Simulation summary

isolated V⁰–Cs⁰ atom pair, state: lowest found, energy reference: free atoms / scalar-relativistic CCSD(T) (remark: not checked against measurements) / interatomic potential at 1.8 Å 7.841 eV / interatomic potential at 2 Å 3.493 eV
L11 AgSbTe2, r2SCAN-optimized geometry / HSE06 + Boltzmann transport with a constant mean free path (remark: not checked against measurements; without dispersion, so weakly bound layers or chains may lie too far apart; the lattice has imaginary phonons at 295 K in one or more functionals) / transverse Lorentz-force magnetoresistance Δρ/ρ (mean over three axes, B × MFP = 100 T nm) 7.1 % / transverse Lorentz-force magnetoresistance Δρ/ρ (mean over three axes, B × MFP = 1000 T nm) 380 % / ordinary (orbital) longitudinal magnetoresistance averaged over three axes at a field–mean-free-path product of 100 T nm 2.0 % / ordinary (orbital) longitudinal magnetoresistance averaged over three axes at a field–mean-free-path product of 1000 T nm 32 %
amorphous In-Ga-Zn-O (In:Ga:Zn = 10:1:1), O atom (neighbours In at 2.01 Å (which has 6 O), In at 2.05 Å (6 O), In at 2.22 Å (5 O)), no defects, quench #4, broadening = 1 eV, energy calibrated to expt. ZnO peak / LAK with a full core hole on r²SCAN geometries (remark: not checked against measurements; a learned potential made the glass) / O K-edge peak absorption cross section (single peak) 0.99 Mb
O-precovered Ru(0001) (0.25 ML, hcp sites, 2×2), C atom (in C10H9Ru; bonded to H, 2 C and Ru, and to Ru of the surface) of the adsorbed product of the step RuCp2 → C10H9Ru* + H* (RuCp2 dissociates at a C-H bond of a ring), adsorbed at a surface density of 0.99 × 10¹⁴ per cm² / RPBE ΔSCF on r²SCAN+rVV10 geometries (remark: not checked against measurements; the product may have lower forms) / C 1s core-level shift (CLS) referenced to C with one H, 2 C and one Ru as neighbors in the free ruthenocene molecule, with the adsorbate-free substrate's work function added -0.61 eV
amorphous Si3N4 film surface with NH2 and NH site densities of 4.3 and 4.3 nm⁻², respectively, reaction MeSO3H → CH3SO3* + H* (MeSO3H = methanesulfonic acid), surface cell area 1.16 nm², p = 10 Pa / transition-state theory on HSE06-D3(BJ)//r²SCAN+rVV10 (remark: r2SCAN+rVV10 missed its lab check on sticking probabilities; its edge-sharing tetrahedra may be unusually reactive; no saddle was found; one patch of a glass that a learned potential made; the product can fall back, so it assumes a further step that takes 1 s; the slab has a lower form) / log10(r_net / s⁻¹) per site at 150 °C, competing reactions neglected 4.4 / log10(r_net / s⁻¹) per site at 250 °C, competing reactions neglected 4.1 / log10(r_net / s⁻¹) per site at 350 °C, competing reactions neglected 1.6 / log10(r_net / s⁻¹) per site at 450 °C, competing reactions neglected -0.5
a free-standing (001) film of 7 cation layers cut from rutile (P42/mnm) GeO2, bare / HSE06 on r²SCAN+rVV10 geometries (remark: not checked against measurements; the k-mesh can miss a band edge) / EA (bulk band edge, mean of both faces) 4.35 eV
bare noncrystalline HfO2, reaction MoCl5 → MoCl4* + Cl*, surface cell area 1.19 nm², p = 10 Pa / transition-state theory on optB88-vdW//r²SCAN+rVV10 (remark: r2SCAN+rVV10 missed its lab check on sticking probabilities; an upper limit; no saddle was found; one patch of a glass that a learned potential made) / log10(r_net / s⁻¹) per site at 150 °C, competing reactions neglected 4.2 / log10(r_net / s⁻¹) per site at 250 °C, competing reactions neglected 4.1 / log10(r_net / s⁻¹) per site at 350 °C, competing reactions neglected 4.1 / log10(r_net / s⁻¹) per site at 450 °C, competing reactions neglected 4.1
Al2O3 with an amorphous structure, reaction Al-O + HF → Al-F + H-O of one molecule with one Al-O bond, for cleavage of one 1.85 Å bond selected for a low transition-state energy, where the attacked Al has 5 O neighbors and the departing O has 3 Al neighbors, with angles of 92° and 145° to the bond at that O / r²SCAN+rVV10 (remark: a learned potential made the glass) / ZPVE contribution to the reactant-complex energy (w.r.t. the infinitely separated molecule and glass) 0.04 eV
amorphous In-Ga-Zn-O (In:Ga:Zn = 4:2:3), O atom (bonded to 1 In, 1 Ga and 1 Zn; 3.55 Å from the defect) at an O vacancy holding two H (charge +2; as one H on metal and a hydroxyl; the missing O was bonded to 1 In, 1 Ga and 2 Zn; nearest metals Ga at 1.8 Å, Zn at 2.1 Å, In at 2.5 Å, Zn at 2.9 Å and Zn at 3.5 Å) / r2SCAN meta-GGA (remark: such values missed their lab check; a learned potential made the glass; the sign means little, as η is near 1) / oxygen-17 quadrupolar coupling C_Q -2.95 MHz / asymmetry parameter η of the electric field gradient tensor 0.97
Mo(CO)2(NO)(ads) → Mo(CO)(NO)(ads) + CO(ads) on Mo(321) / rev-vdW-DF2 (remark: this method puts whole depositions too far uphill) / ΔE_rxn (species adsorbed separately) -0.04 eV
LaNi2Al3 (No. 63), r2SCAN-optimized geometry, lattice parameters a > b > c / DFT (PBEsol) / a-axis ρ₀λ figure of merit in the constant-mean-free-path approximation 14.8 ×10⁻¹⁶ Ω m² / resistivity–mean free path product for transport along b, constant-λ approximation 20.6 ×10⁻¹⁶ Ω m² / ρ₀λ product along c (constant mean free path approximation) 21.7 ×10⁻¹⁶ Ω m² / constant-mean-free-path ρλ (harmonic mean over the three principal axes) 18.5 ×10⁻¹⁶ Ω m²
extra Bi atom in organosilicate low-k glass (SiCOH) with one methyl group bonded to each Si, charge state -1, averaged over the lowest-energy site in each cell / r2SCAN meta-GGA (remark: the glass is a bond-switching model) / net atomic charge of Bi from Bader analysis -0.14 e / total magnetic moment 0 Bohr magnetons
wurtzite CdS (No. 186), Cr at an interstitial site, using elemental reference phases for the atomic chemical potentials / HSE06 hybrid DFT (remark: a lower state may be missing; a hybrid suits this metal reservoir poorly; not checked against measurements) / formation energy ΔEf with the Fermi level at the center of the bandgap 0.44 eV / equilibrium charge state for a mid-gap Fermi level 2 e / charge-state +2 formation energy (EF at the VB maximum) -1.79 eV / charge-state +1 formation energy (EF at the VB maximum) -0.56 eV
RhAl (Pm-3m), Ga on Al's site at the antiphase boundary on (110), with a shift of 1/2[1-11], after sliding sideways from the ideal structure / r2SCAN meta-GGA / net atomic charge of Ga from Bader analysis, site nearest the fault plane 0.48 e / shortest interatomic distance from Ga at the site adjacent to the fault plane (closest site) 2.555 Å / Bader charge of Ga far from the fault 0.60 e / nearest-neighbor distance of Ga far from the fault 2.582 Å / V_rel (far from the fault) 0.5 Å3
the reaction RuF4* → RuF3* + F* on Al-terminated RuAl(100) precovered with 5.6 CH3 per nm², 1.07 nm² cell / harmonic transition-state theory on r²SCAN+rVV10//rev-vdW-DF2 (remark: the same calculation in rev-vdW-DF2 missed its lab check on clean surfaces' barriers; the layer rearranges into a higher form than its reference, and a lower one may exist) / log10(k1/s⁻¹), forward step, T = 200 °C 5.4 / log10(k1/s⁻¹), forward step, T = 300 °C 6.8 / log10(k1/s⁻¹), forward step, T = 400 °C 7.8 / log10 of the backward rate constant in site⁻¹ s⁻¹ at 300 °C and unit coverages -3.7
amorphous ternary oxide containing indium and gallium in a mole ratio of 3 to 1, O atom (neighbours In at 2.04 Å (which has 4 O), In at 2.12 Å (5 O), In at 2.22 Å (6 O); 2.57 Å from the defect) at an O vacancy (charge +1; the missing O was bonded to 3 In and 1 Ga; nearest metals Ga at 1.9 Å, In at 2.1 Å, In at 2.4 Å, In at 2.5 Å and In at 3.7 Å) / r2SCAN meta-GGA (remark: not checked against measurements; a learned potential made the glass; this form is never the stable one in HSE06) / oxygen-17 isotropic hyperfine coupling (HFC) -52.0 MHz / ¹⁷O HFC tensor principal value of least magnitude -39.8 MHz / oxygen-17 principal hyperfine parameter A of intermediate magnitude -40.1 MHz / largest-magnitude principal value of the ¹⁷O hyperfine tensor -76.0 MHz